We ran r²SCAN+rVV10 on a neutral In vacancy in wolframite-type InVO4 (P2/c) and found that its total magnetic moment change ΔM upon vacancy formation is 1 μB. We ran r²SCAN+rVV10 on a neutral vacancy on the sulfur sublattice (V_S) in NaCdSbS₃ (C2/c) and found that its total magnetic moment change ΔM upon vacancy formation is 0.00 μB. We ran DFT-r2SCAN on a neutral vacancy on the oxygen sublattice (v_O) in ScVO₃ (Ibca) and found that its total magnetic moment change ΔM upon vacancy formation is 2 μB. When a neutral Zn vacancy in TiIrZn2 (Pmmn) is calculated with DFT-r2SCAN, the total magnetic moment change ΔM upon vacancy formation is 0.00 μB. When a neutral vacancy on the indium sublattice (V_In) in chalcopyrite LiInTe₂ is calculated with r²SCAN+rVV10, the total magnetic moment change ΔM upon vacancy formation is 1 μB. When a neutral vacancy on the silver sublattice (V_Ag) in AgCuZnGeTe₄ (I-4) is calculated with r²SCAN+rVV10, the total magnetic moment change ΔM upon vacancy formation is 0.00 μB. We ran r²SCAN+rVV10 on a neutral vacancy on the magnesium sublattice (V_Mg) in ordered MgTe₀.₅Se₀.₅ (R3m) and found that its total magnetic moment change ΔM upon vacancy formation is 2 μB. When a neutral vacancy on the oxygen sublattice (V_O) in ordered AgIn₀.₅Al₀.₅O₂ (P2/m) is calculated with DFT-r2SCAN, the total magnetic moment change ΔM upon vacancy formation is 0.00 μB.